amorphous InGaZnO4 (cooled at 3 K/ps), O atom (bonded to 1 In and 2 Ga; 3.18 Å from the defect) at interstitial H (charge +1; as a hydroxyl; nearest metals Ga at 2.3 Å, Ga at 2.6 Å, In at 2.8 Å, In at 3.1 Å and In at 3.1 Å) | LAK on r²SCAN geometries (remark: such values missed their lab check; a learned potential made the glass) | oxygen-17 quadrupolar coupling C_Q: 3.41 MHz